Simulation summary

[r²SCAN ΔSCF on r²SCAN+rVV10 geometries] clean MgO(100) surface, surface Mg atom (bonded to 5 O, and to N of the adsorbate; 0.2 Å above the adsorbate-free surface's top heavy atom; one of 3 alike) beside intact adsorbed ZrCp(NMe2)3, coverage 0.71 per nm² (remark: its lab check passed, but had no case like this; its calibration, in a metal, may not carry over; a bond of the surface opens): Mg 2p3/2 BE (vs. E_vac of the adsorbate-free surface, one-point calibration to experiment) = 53.61 eV